Compound & System & Theory & Remark & d$_{min}$(Ir-Ir) in the cluster [angstrom] & Minimum distance to surface F atoms [angstrom] & Q$_{Bader}$ of the cluster [e] & Total Hirshfeld spin moment of the cluster [Bohr magnetons] & E$_{adh}$, frozen free-cluster reference (positive = bound) [eV] \\
\hline
a 2-atom Ir cluster on TiN(111), with a full layer of F in the places of the next N & lowest form found, including any reaction with the surface & r2SCAN+rVV10 & it reacts with the surface, and a lower structure may well be missing; an idealized termination & 2.58 & 1.92 & -0.88 & 0.0 & 6.63 \\